r²SCAN gives ZrSrN2 in I-42d, no. 122 a hole mass (harmonic mean over directions) of 1.174 m_e. HSE06 gives L10 RhV (under uniaxial strain of +2% in the [100] direction) a density of states within about 0.2 eV of the Fermi level of 0.799 states/eV per atom, a mean Fermi velocity of 5.760 10⁵ m/s, an energy relative to the unstrained cell of 5.638 meV/atom and a uniaxial stress, positive in tension of 6.127 GPa. SevenNet-l3i5 (machine-learned potential) gives CdCa2O3 in C2/m, no. 12 a shear modulus (Hill average) of 53.30 GPa, a Young's modulus (Hill average) of 137.1 GPa, a highest zone-centre vibration of the computed cell of 435.5 cm⁻¹, an energy relative to the Immm order of -0.729 meV/atom, a Poisson's ratio (Hill average) of 0.286 and a longitudinal speed of sound in a polycrystal of 6.112 km/s. HSE06 gives MnCr2TaO8 in Cm, no. 8 (remark: doubtful) a calculated band gap of 1.0 eV.